Calculated properties

- Ga₂Te₃ monolayer (α-In₂Se₃ prototype), sixfold-coordinated metals with the central anion layer centred (AbCaB stacking), FE lattice constants: r²SCAN (remark: not checked against measurements; the gap closes away from the polar form, so it's sensitive to the k-mesh; the polar form is unstable) energy relative to the polar phase 490.09 meV per 5-atom cell
- AlGaSe₂Te in a single α-In₂Se₃-type layer with bottom-up stacking Se, Al, Te, Ga, Se, polar form taken as the one with the 4-coordinated metal below, here a different polar stacking, AbBaC, at that form's lattice constant: LDA (remark: not checked against measurements; rough, as the gap is nearly or fully closed; the gap closes away from the polar form, so it's sensitive to the k-mesh; the polar form is unstable) energy relative to the polar phase -29.09 meV per 5-atom cell
- AlInSe₂Te in a single α-In₂Se₃-type layer with bottom-up stacking Se, Al, Te, In, Se, reversed polarity, variable cell, referenced to the polar form with the fourfold metal below: LDA (remark: not checked against measurements; rough, as the gap is nearly or fully closed; the gap closes away from the polar form, so it's sensitive to the k-mesh; the polar form is unstable) energy relative to the polar phase -159.03 meV per 5-atom cell
- AlInS₂Se in a single α-In₂Se₃-type layer with bottom-up stacking S, Al, Se, In, S, AbCaB (6-fold/6-fold, centred middle anion) vs. polar phase with 4-fold metal at bottom, variable cell: r²SCAN (remark: not checked against measurements) energy relative to the polar phase 136.77 meV per 5-atom cell
- an α-In2Se3-type monolayer of Ga2SSe2 (Se-Ga-S-Ga-Se from the bottom), in a form with sixfold metals and the middle anion centred (AbCaB), on the polar form's lattice: HSE06 on r²SCAN+rVV10 geometries (remark: not checked against measurements) energy relative to the polar phase 668.74 meV per 5-atom cell
- α-In₂Se₃-type monolayer Ga₂S₂Se (S-Ga-Se-Ga-S, bottom to top), in a form with both metals fourfold, on its own relaxed lattice: r²SCAN (remark: not checked against measurements) energy relative to the polar phase 47.75 meV per 5-atom cell
- single-layer α-In₂Se₃, at -4% biaxial strain, in a form with sixfold metals and the middle anion off-centre, on the polar form's lattice: r²SCAN+rVV10 (remark: not checked against measurements) energy relative to the polar phase -91.78 meV per 5-atom cell
- single-layer α-In₂Se₃-structured In₂SeTe₂ with atomic planes Se/In/Te/In/Te from the bottom up, polar form taken as the one with the 4-coordinated metal below, here a different polar stacking, AbBaC, at that form's lattice constant: r²SCAN+rVV10 (remark: not checked against measurements; rough, as the gap is nearly or fully closed) energy relative to the polar phase 2.50 meV per 5-atom cell
- an α-In2Se3-type monolayer of Ga2Se3, at -1% biaxial strain, in a form with both metals fourfold, on the polar form's lattice: r²SCAN (remark: not checked against measurements) energy relative to the polar phase 35.65 meV per 5-atom cell
- GaInS₂Se in a single α-In₂Se₃-type layer with bottom-up stacking S, Ga, Se, In, S, the polar form is the one with its fourfold metal below, lowest form kept from a search in a 2×2 cell, on the polar form's lattice, space group Cm: r²SCAN+rVV10 (remark: not checked against measurements; only roughly relaxed, and may have returned to the polar or another known form) energy relative to the polar phase 81.00 meV per 5-atom cell, magnitude of the vacuum-level difference across it 0.14 V, thickness between the outermost atomic planes 6.87 Å
- an α-In2Se3-type monolayer of Al2Se2Te (Se-Al-Te-Al-Se from the bottom), in a form with sixfold metals and the middle anion centred (AbCaB), on the polar form's lattice: PBEsol (remark: not checked against measurements; the gap closes away from the polar form, so it's sensitive to the k-mesh) energy relative to the polar phase -71.47 meV per 5-atom cell
- an α-In2Se3-type monolayer of Al2Te3, in a form that is polar, but stacked as AbBaC, on its own relaxed lattice: r²SCAN (remark: not checked against measurements) energy relative to the polar phase 2.25 meV per 5-atom cell